Crystal	Symmetry	System	Functional	Remark	Result	lab value
1T-SnSSe	-	(0001) biaxial strain, ε = -0.75%	LDA (VWN)	doubtful	hole mass (harmonic mean over directions) 0.567 m_e	-
barium strontium antimonide BaSr2Sb2	Cmc2_1	-	DFT-PBEsol	doubtful: the gap is so narrow that the bands may be inverted	hole mass (harmonic mean over directions) 0.258 m_e	-
tungsten molybdenum oxide W2MoO9	Cmmm	-0.75% uniaxial deformation along [010]	DFT-PBE	doubtful: the gap is so narrow that the bands may be inverted	hole mass (harmonic mean over directions) 1.923 m_e	-
barium calcium titanium oxide BaCaTi2O6	Amm2	(001) biaxial strain, ε = +1%	DFT-PBE	-	hole mass (harmonic mean over directions) 1.351 m_e; energy relative to the unstrained cell 2.260 meV/atom; mean in-plane stress, positive in tension 3.092 GPa	-
gallium monophosphide (GaP)	R-3m	(10-10) biaxial strain, ε = -1.6%	DFT-PBE	-	hole mass (harmonic mean over directions) 0.218 m_e; energy relative to the unstrained cell 5.977 meV/atom; mean in-plane stress, positive in tension -2.780 GPa	unstrained GaP (F-43m): hole mass = 0.6 m_e (single value)
yttrium orthoniobate (YNbO4)	P-4m2	at a pressure of 3 GPa	revPBE	doubtful: the k-points may have missed a band edge, or a crossing of bands	hole mass (harmonic mean over directions) 1.585 m_e	-
MgCdZn4O6	Cm	-	mBJ	-	hole mass (harmonic mean over directions) 1.155 m_e	-
zinc tantalum oxide Zn4Ta2O9	P-3c1	(0001) biaxial strain, ε = -1.5%	DFT-r2SCAN	-	hole mass (harmonic mean over directions) 1.467 m_e; energy relative to the unstrained cell 5.442 meV/atom; mean in-plane stress, positive in tension -5.266 GPa	-